First-principles data

Sr2PtRh3 intermetallic in R-3m / MACE-MPA-0 (machine-learned potential) / elastic constant C44 47.03 GPa / Poisson's ratio (Hill average) 0.300 / longitudinal speed of sound in a polycrystal 4.261 km/s / transverse speed of sound in a polycrystal 2.279 km/s / elastic Debye temperature 280.8 K
Ca3SeC3 in P-6m2 / B3LYP / volume 19.5 Å³/atom
Ni2La2GeAs in P-6m2 / SevenNet-l3i5 (machine-learned potential) / bulk modulus 94 GPa
cesium lanthanum oxide CsLaO2 in R3m / revTPSS / mean electron effective mass 0.56 m_e
GeZr2TiO8 in Cmm2 / r²SCAN / computed band gap 2.64 eV
Y2ZnFe3 intermetallic in R-3m / HSE06 (remark: doubtful) / formation energy 0.00 eV/atom
AgZnVO4 in I-4, +0.8% biaxial strain in the (100) plane / r²SCAN+rVV10 / energy relative to the unstrained cell 0.366 meV/atom / mean in-plane stress, positive in tension 0.489 GPa
TiPt4Al intermetallic in Cmmm, (001)-plane biaxial strain: +3%, cell clamped out of plane / optB88-vdW / density of states within about 0.2 eV of the Fermi level 0.444 states/eV per atom
Zr3Mo in Cmmm, on the lattice of Ta3Mo / LDA / density of states within about 0.2 eV of the Fermi level 1.056 states/eV per atom
Ca2Sr2SiGeO8 in C2 / r²SCAN+D3(BJ) / formation energy -3.06 eV/atom
magnesium orthogermanate (Mg2GeO4) in Imma, under 8 GPa pressure / HSE06 / computed band gap 5.13 eV; vs measured: Mg2GeO4 (spinel, Fd-3m): optical gap 5.1 eV (film, spectroscopic ellipsometry)
RhZnCu4 in F-43m / HSE06 / Poisson's ratio (Hill average) 0.350 / longitudinal speed of sound in a polycrystal 4.707 km/s / transverse speed of sound in a polycrystal 2.263 km/s / elastic Debye temperature 324.2 K
In3SbSeS in Cmcm / PET-OMAD-S (machine-learned potential) / elastic Debye temperature 213.4 K
fcc iridium in Fm-3m, -0.75% [111] uniaxial strain / GFN1-xTB (tight binding) / energy relative to the unstrained cell 0.635 meV/atom / uniaxial stress, positive in tension -2.033 GPa
calcium palladium silicide Ca2Pd3Si in R-3m, +2% equibiaxial strain in (11-20) / r²SCAN / volume 18.6 Å³/atom
CdMgSi2P4 in I-4, (001)-plane biaxial strain: +2.4%, cell clamped out of plane / r²SCAN (remark: without LO-TO splitting) / highest zone-center phonon frequency 452 cm-1
Pd4Mo intermetallic in R-3m / r²SCAN / resistivity times mean free path, ρλ (along c) 16.20 10⁻¹⁶ Ω m²
lead tungsten oxide Pb2WO5 in C2/c / MACE-MPA-0 (machine-learned potential) / elastic Debye temperature 232.9 K
sodium manganese tin chloride Na2MnSnCl6 in R3 / PBEsol / net magnetic moment 0.50 μB/atom
In2PAs in P3m1, +1.2% equibiaxial strain in (0001) / GFN1-xTB (tight binding) / lowest optical phonon at the zone centre (negative if imaginary) 23.35 cm⁻¹
Au2AgGa intermetallic in I4/mmm / r²SCAN / density 13.90 g/cm³ / mean distance to the nearest neighbour 2.871 Å / lattice constant a 4.146 Å / lattice constant c 7.948 Å / mean distance from the Au site to its 12 nearest neighbours 2.891 Å
BaSr2Zn intermetallic in P4mm / PBEsol / phonon-limited resistivity at 300 K 48.8 μΩ cm
La8AgAuAl2 intermetallic in I4/mmm / HSE06 / formation energy -0.30 eV/atom
GaGeP in P3m1 / Hartree-Fock+SOC (remark: without LO-TO splitting) / highest zone-center phonon frequency 415 cm-1